When an I atom (in I3Ti; bonded to Ti; one of 3 alike) of reacted TiI4 (split into ClI3Ti (with Cl from the slab, with no bond to the surface) and I (on Si)) on Si(100)-(2×1), with one Cl on each dimer atom (coverage 0.85 per nm²) is calculated with HSE06 ΔSCF on r2SCAN+rVV10 geometries (remark: not checked against measurements; other products may be lower; less sure, as electrons probably drifted into a level that the hole pulls down), the core-level I 3d5/2 binding-energy shift (relative to I bonded to Ti in gaseous titanium tetraiodide) is -0.70 eV.